First-principles data

Q: What does mBEEF give for Ti2SiMoC4 in P3m1?
A: The formation enthalpy is -0.03 eV per atom.

Task: estimate the DFT-PBEsol result for intermetallic Mn₂FePb in #123.
Answer: formation enthalpy 0.46 eV per atom

Task: estimate the DFT-PBEsol result for CrSi₂ (chromium silicide) in #70.
Answer: formation enthalpy -0.43 eV per atom
In the lab, CrSi2 (C40, P6222) shows a formation enthalpy of -0.347 eV/atom.

Task: estimate the RPA@r²SCAN result for Li₄TiSnO₆ (lithium titanium tin oxide) in #12.
Answer: formation enthalpy -2.43 eV per atom

Q: What does DFT-PBEsol give for Mg₆ZnO₇ (magnesium zinc oxide) in #71?
A: The formation enthalpy is -2.62 eV per atom.

Q: What does AM05 give for InGa₂AuAs₄ (indium gallium gold arsenide) in #25 (remark: doubtful: it includes the strain energy of another functional's geometry)?
A: The formation enthalpy is -0.11 eV per atom.

Q: What does r²SCAN+rVV10 give for CdZnO2 in P-4m2?
A: The formation enthalpy is -1.40 eV per atom.

Task: estimate the AM05 result for Mg₂CdZnSe₃S in #38.
Answer: formation enthalpy -0.92 eV per atom

Q: What does DFT (LDA) give for CaMgTl₂Br₆ (calcium magnesium thallium bromide) in #148 (remark: doubtful: it includes the strain energy of another functional's geometry)?
A: The formation enthalpy is -1.61 eV per atom.

Q: What does MACE-MPA-0 (machine-learned potential) give for LaCuN (lanthanum copper nitride) in #131?
A: The formation enthalpy is -0.71 eV per atom.

Task: estimate the DFT (LDA) result for Ti₄GaSi (titanium gallium silicide) in #97 (remark: doubtful: it includes the strain energy of another functional's geometry).
Answer: formation enthalpy -0.53 eV per atom

Q: What does DFT-HSE06 give for CGe₈Si₃ in #156?
A: The formation enthalpy is 0.28 eV per atom.